Computed values

CCSD(T)//ωB97X-D3(BJ) gives the gas-phase ion-pair formation e⁻ + GeH(CF3) → GeH⁺ + CF3⁻ + e⁻ (remark: not checked against measurements) a thermodynamic threshold energy at 0 K of 8.71 eV.
PBE0-D4//rev-vdW-DF2 predicts that solid Sn(C5H8NS2)(Me)2Cl (C5H8NS2 has SMILES S=C([S-])N1CCCC1) (molecular crystal, space group P1̄, Z = 2 in the primitive cell) (remark: the same calculation in rev-vdW-DF2 missed its lab check on differences between like compounds; melting and decomposition are ignored; this method overstates metal-organics' vapor pressures, on average over tenfold) has a vapour pressure at 25 °C expressed as log₁₀(p/Pa) of -2.5, a vapour pressure at 100 °C expressed as log₁₀(p/Pa) of 1.4, a vapour pressure at 150 °C expressed as log₁₀(p/Pa) of 3.3, a vapour pressure at 200 °C expressed as log₁₀(p/Pa) of 4.7 and a temperature at which the vapour pressure of the solid reaches 1 Torr of 390 K.